DFT results

formula; symmetry; method; result; lab value
SrO; P4/nmm; DFT-r2SCAN; "density ρ 5.16 g/cm³; decomposition energy ΔEd (compound minus competing phases) 286 meV atom⁻¹; cohesive energy (E_coh) 5.01 eV/atom"; SrO (Fm-3m): density 5.04 g/cm³, cohesive energy 1002 kJ/mol (atomization energy of the solid, per formula unit)
NbZrSi2; P-1; DFT-r2SCAN; volume per atom 16.6 Å³ per atom; -